Calculations on tetragonal VHfS4 (#82) (FM) with r2SCAN (remark: doubtful: the average over energy may be far from the value at the Fermi level itself, and can even change the other way) yield a density of states N(E) averaged over approximately E_F ± 0.4 eV of 0.278 states/eV per atom.
Calculations on GeBr4 (I-42m) (at 1.5 GPa) with RS-DDH yield a theoretical minimum direct energy gap of 5.322 eV.
With r2SCAN, we obtain for trigonal TaIrCuAl5 (#156) a volume per atom of 15.5 Å³ per atom.
Calculations on orthorhombic ordered Ga0.625Al0.375P0.125Sb0.875 (#25) with r2SCAN yield a harmonic mean of the directional hole effective masses of 0.124 m0.